Calculated properties

HSE06 on r²SCAN+rVV10 geometries run on tetragonal (P42/nmc) ZrO2 with Ca on 3.12% of the cation sites and Nb on 6.25% of the cation sites, stress-free, one quasi-random Zr29Nb2CaO64 cell (remark: not checked against measurements) finished: top of the occupied states relative to that of the polar Pca2_1 phase, anion-aligned = -0.16 eV, CBM position referenced to the CBM of the polar Pca21 phase, using anion alignment = 0.19 eV
r²SCAN run on Ga-Zn-O in the amorphous phase (Ga:Zn at. ratio 1:1), O atom (bonded to 1 Ga and 3 Zn; 3.87 Å from the defect) at an O vacancy holding one H (charge +1; as H on metal; the missing O was bonded to 1 Ga and 3 Zn; nearest metals Zn at 1.7 Å, Zn at 2.0 Å, Ga at 2.1 Å, Zn at 2.9 Å and Ga at 3.4 Å) (remark: such values missed their lab check; a learned potential made the glass) finished: ¹⁷O C_Q = -4.10 MHz, electric field gradient asymmetry parameter = 0.27
ωB97M-V/SMD//B3LYP-D4 with no outer waters run on [Hf(HPO₄)(H₂PO₄)(OH)₃(H₂O)]²⁻(aq), distorted octahedral, singlet, ligand bound by 2 phosphoryl O, protonated at phosphoryl O ×3; ligand, in any protonation state: phosphate finished: lowest Wiberg bond order from Hf to the ligand's phosphoryl O = 0.48, highest Hf–phosphoryl O Wiberg bond index to the ligand = 0.57, lowest Hf–OH Wiberg bond index = 0.61, maximum Hf–OH Wiberg bond index = 0.84, hafnium–water Wiberg bond order (WBO) = 0.29
LAK on r²SCAN geometries run on In-Ga-O in the amorphous phase (In:Ga at. ratio 1:2), O atom (neighbours Ga at 1.78 Å (which has 4 O), Ga at 1.79 Å (4 O); 3.12 Å from the defect) at an O vacancy (charge +2; the missing O was bonded to 2 In and 1 Ga; nearest metals In at 2.2 Å, In at 2.3 Å, Ga at 2.8 Å, Ga at 3.3 Å and Ga at 3.5 Å) (remark: such values missed their lab check; a learned potential made the glass; includes a lasting rearrangement of the glass) finished: ¹⁷O C_Q = -5.45 MHz, electric field gradient asymmetry parameter = 0.69
r²SCAN on HSE06 geometries run on gallium(III) arsenide, Si substitutional on As neighboring an O substitutional on As, charge -1, spin 1/2, about C1 symmetry, nucleus: Ga with 4 As at 2.45 to 2.46 Å, 4.05 Å from the atom with the most spin, the lower in isotropic coupling's size of 2 such (remark: this charge is never the stable one; the isotropic part lacks core polarization; in a test radical the isotropic part was over 25% off the all-electron value) finished: Fermi contact term for ⁶⁹Ga = 115 MHz, anisotropic part (A∥ − a_iso)/2 of the ⁶⁹Ga hyperfine interaction = 6.06 MHz
rev-vdW-DF2 run on *WO(C₂H₅)F₃ + *H → *WOF₃ + *C₂H₆ on W(110) (remark: this method puts whole depositions too far uphill) finished: reaction energy E_rxn, non-interacting separate adsorbates = -0.18 eV
rev-vdW-DF2 run on atomic H adsorbed on Si-terminated NiSi₂(111) precovered with 5.2 H per nm², lateral cell area: 1.15 nm² finished: minimum bond length from adsorbed-species hydrogen to surface silicon = 1.50 Å
LDA run on an SnS-type monolayer of SiGeSeTe (Si and Se above, Ge and Te below), relaxed from a polar start (remark: not checked against measurements; another form is lower than the polar one) finished: a_armchair = 4.174 Å, a_zigzag = 3.966 Å, thickness measured from the bottom atomic plane to the top atomic plane = 2.77 Å, ferroelectric displacement of the metal atoms in the armchair direction = 0.308 Å, ΔV (vacuum above minus vacuum below) = -0.322 V
HSE06 run on diffusion of the O self-interstitial along the (-101) twin boundary in monoclinic HfO2, charge -2 (remark: the same calculation in r2SCAN missed its lab check; no finite-size charge correction; may depend on the cell's width) finished: migration barrier along [010] = 1.73 eV, minimum migration barrier over directions, relative to the bulk value = 0.88 eV
ωB97M-V//ωB97X-D3(BJ) run on gas-phase dissociation Nb(O)HEt2⁻ (rearranged) → NbHEt2⁻ (rearranged) + O (remark: not checked against measurements) finished: fragmentation energy at 0 K = 7.98 eV
ωB97M-V/C-PCM//B3LYP-D4 with no outer waters run on aqueous equilibrium [Ag(C2H4NO2)(H2O)3] + C2H4NO2⁻ ⇌ [Ag(C2H4NO2)2]⁻ + 3 H2O, ligand, in any protonation state: glycinate (remark: the same calculation in ωB97M-V/SMD missed its lab check) finished: decadic logarithm of the complexation constant at 25 °C = 8.7
HSE06 run on HfSiO4 in I41/amd, Al on Si's site next to Ti on Hf's site, charge +2, spin 3/2, about C1 symmetry, nucleus: O with 1 Al at 1.81 Å and 2 Hf at 2.20 to 2.37 Å, with the most spin finished: p-orbital spin population in the atom's PAW sphere = 0.676 electrons
LAK on r²SCAN geometries run on zinc-doped SiGe (F-43m) with a dopant concentration of 7.3×10²⁰ atoms/cm³ (3.12% of the germanium replaced), ordered alloy, periodic dopants in charge state q = 0, undoped lattice parameters from r2SCAN, w/o SOC (remark: not checked against measurements; the band is ill-defined at some k-points; the Fermi level is uncertain) finished: energy difference between the valence band edge and the Fermi level (Ev − EF) = 0.391 eV, depth of EF below the CB edge = 1.323 eV
LAK on r²SCAN geometries run on In-Zn-O in the amorphous phase (In:Zn at. ratio 2:1), In atom (neighbours O at 2.02, 2.10 and 2.30 Å; H at 1.90 Å; nearest metal In at 3.06 Å; 1.77 Å from the defect) at an O vacancy holding one H (charge 0; as H on metal; the missing O was bonded to 3 In; nearest metals In at 1.8 Å, In at 2.3 Å, In at 2.3 Å, Zn at 3.1 Å and In at 3.5 Å) (remark: a learned potential made the glass; it may ionize in a larger cell; this form is never the stable one in HSE06) finished: s-projected atomic spin population (PAW sphere) = 0.026 electrons, p-orbital spin population in the atom's PAW sphere = 0.049 electrons, d-projected spin population within the atomic PAW sphere = 0.010 electrons
optB88-vdW//rev-vdW-DF2 run on MoBr₄(a) → MoBr₃(a) + Br(a) on the Mo(110) surface with a preadsorbed hydrogen density of 10.7 atoms/nm², lateral cell area: 1.12 nm² (remark: the same calculation in rev-vdW-DF2 missed its lab check on clean surfaces' barriers; it may split as it lands) finished: forward activation barrier from the adsorbed reactant = 0.63 eV
DD-PBE0 on HSE06 geometries run on monoclinic zirconium oxide, Ag substitutional on Zr, charge 0, spin 1/2, about C1 symmetry, nucleus: Ag with 4 O at 1.94 to 2.01 Å, part of the defect, 3.02 Å from the atom with the most spin (remark: transition-metal guests' couplings missed their lab check; a lower, rearranged state exists) finished: Fermi contact term a for ¹⁰⁷Ag = 1.96 MHz, ¹⁰⁷Ag dipolar hyperfine coupling T (A∥ = a_iso + 2T) = -0.45 MHz
r²SCAN run on zinc-blende Ge₀.₅Si₀.₅ in F-43m, Au substitutional on Ge, ordered approximant, net defect charge +1 e (remark: rough, as its electronic state depends on the k-points) finished: distance between Au and its nearest Si neighbour = 2.36 Å, radial force constant of the shortest Au–Si pair = 8.5 eV/Å², 2nd to 4th shortest Au–Si interatomic distance = 2.42 Å, radial force constant kr between Au and each of the 2nd to 4th closest neighbouring Si atoms = 5.2 eV/Å²
TASK on r²SCAN+rVV10 geometries run on shorted SrRuO₃(001)/BaTiO₃(001)/SrRuO₃(001) MFM stack (tetragonal P4mm ferroelectric, RuO₂ electrode termination), 17 cation planes thick, ending in BaO, cubic perovskite SrRuO3 strained to fit the film, abrupt single-domain model, with La in place of all the outermost cations at its top interface, polarized away from the top interface, reached by spontaneous reversal from the opposite polarity (remark: not checked against measurements; sensitive to spin; a band edge is near the Fermi level in r2SCAN+rVV10, so carriers may spill into the film; sensitive to spin in the reference capacitor) finished: shift of the top interface's electron barrier from the stoichiometric interface's (with the stoichiometric capacitor polarized the opposite way) = 0.07 eV
TASK on r²SCAN+rVV10 geometries run on 2H-WSe2 (P63/mmc) with Cl on 1.56% of the Se sites (5.0×10²⁰ cm⁻³), bulk layered crystal, periodic array of neutral dopants, at the undoped r2SCAN+rVV10 lattice, no spin-orbit coupling (remark: not checked against measurements; its carriers are neither clearly free nor bound) finished: majority-spin energy shift due to doping of the lowest-lying state of the split conduction band bottom = -0.160 eV, fraction of the majority-spin conduction-band-edge spectral weight in the lowest of its split levels = 24 %, doping-induced shift of the second-lowest sublevel of the split conduction band edge (majority spin) = -0.048 eV, spectral weight of the second-lowest CBM-derived level (majority spin) = 56 %
r²SCAN ΔSCF on r²SCAN+rVV10 geometries run on clean C54 TiSi₂(001) surface, surface Ti atom (bonded to 8 Si, and to Cl of the adsorbate; 0.1 Å above the adsorbate-free surface's top heavy atom; one of 3 alike) beside reacted GaCl3 (split into Ga (on Si) and 3 × Cl (on Ti)), adsorption density 0.64 nm⁻² (remark: its lab check passed, but had no case like this; the thin slab distorts; the surface is metastable, as it has a lower form; other products may be lower) finished: XPS chemical shift of Ti 2p3/2 from the substrate component = 0.86 eV, Ti 2p3/2 BE shift from the substrate line (initial-state part only) = 1.17 eV, Ti 2p3/2 final-state shift vs. the substrate line = -0.31 eV
PBEsol on r²SCAN geometries run on Pd-for-Ta substitution in amorphous Ta₃₉Al₁₄N₄₇, sample mean, one value per site (remark: not checked against measurements; a learned potential made the glass; some hops differ from the host atom's; some hops don't start from their lowest state; sites were chosen for an easy hop of the host's atom) finished: impurity–vacancy binding energy with a neighboring V_Ta (positive values mean attraction) = -0.59 eV, activation energy of the vacancy hop relative to that of Ta itself (difference in barriers minus vacancy binding) = -0.41 eV
r²SCAN on HSE06 geometries run on wurtzite AlN in P63mc, B on Al's site next to B on Al's site, charge +1, spin 1/2, about C1 symmetry, nucleus: N with 1 B at 1.66 Å and 3 Al at 1.93 to 1.95 Å, 2.49 Å from the atom with the most spin (remark: in a test radical the isotropic part was over 25% off the all-electron value) finished: a_iso(¹⁴N) = 17.6 MHz, axial part b of the ¹⁴N hyperfine interaction (A∥ = a_iso + 2b) = 5.03 MHz
r²SCAN+rVV10 on rescaled rev-vdW-DF2 geometries run on substitutional Sc at a site 4.1 Å below the Cu(111) surface (remark: the same calculation in rev-vdW-DF2 missed its lab check on pure metals) finished: Sc_Cu defect formation energy with chemical potentials from solid Sc and solid Cu = 0.00 eV
PBEsol run on diffusion of the interstitial B in bulk L12 Al3Sc (remark: not checked against measurements) finished: activation energy for migration = 1.64 eV